Computed values

| compound | system | method | remark | result |
|---|---|---|---|---|
| thermal ALD of Ni2Si on Ni-terminated δ-Ni2Si(100) (axes b < a < c) from Ni(Me-amd)2, then SiH4, then H2 | doses: 10 Pa for 2 s then 100 Pa for 10 s then 100 Pa for 10 s, with 5 s purges, Me-amd: N,N'-dimethylacetamidinate | a mean-field microkinetic model on optB88-vdW//rev-vdW-DF2 (worse than guessing on published processes) | this model missed its lab check; growth from the precursor alone may be false; the precursor already loosens a ligand as it lands; the model has no sink for the precursor's carbon, so any that stays limits growth; saturation is unsure, as dense layers rebuild the surface; unlimited, CVD-like growth from an endless supply of gas, off the film's composition, with solid C favoured | net GPC (Ni, 100 °C) 500 atoms/nm²; net GPC (Si, 100 °C) 1000 atoms/nm²; net GPC (Ni, 200 °C) 76000 atoms/nm²; net GPC (Si, 200 °C) 150000 atoms/nm²; net GPC (Ni, 300 °C) 140000 atoms/nm²; net GPC (Si, 300 °C) 290000 atoms/nm² |
| thermal ALD of NiSi2 on Si-terminated NiSi2(111) from Ni(Me-amd)2, then SiH2Cl2 | doses: 10 Pa for 2 s then 100 Pa for 10 s, with 5 s purges, Me-amd: N,N'-dimethylacetamidinate | a mean-field microkinetic model on r2SCAN+rVV10//rev-vdW-DF2 (worse than guessing on published processes) | this model missed its lab check; growth from the precursor alone may be false; the precursor already loosens a ligand as it lands; the model has no sink for the precursor's carbon, so any that stays limits growth; saturation is unsure, as dense layers rebuild the surface; no growth of NiSi2, with solid Si3N4 favoured; that may be false, as this functional puts deposition too far uphill; not yet steady | net GPC (Ni, 200 °C) 0.058 atoms/nm²; net GPC (Si, 200 °C) 0.029 atoms/nm² |
| thermal ALD NiSi (substrate: NiSi(111), termination: Ni/Si, pulse order: Ni(iPr-dad)2, Si<sub>3</sub>H<sub>8</sub>) | doses: 10 Pa for 2 s then 100 Pa for 10 s, with 5 s purges, iPr-dad: 1,4-diisopropyl-1,4-diazabutadiene | a mean-field microkinetic model on RPBE//rev-vdW-DF2 (worse than guessing on published processes) | this model missed its lab check; growth from the precursor alone may be false; the model has no sink for the precursor's carbon, so any that stays limits growth; no growth of NiSi; that may be false, as this functional puts deposition too far uphill | net GPC (Ni, 300 °C) 0.00 atoms/nm²; net GPC (Si, 300 °C) 0.00 atoms/nm²; net GPC (Ni, 400 °C) 0.00 atoms/nm²; net GPC (Si, 400 °C) 0.00 atoms/nm² |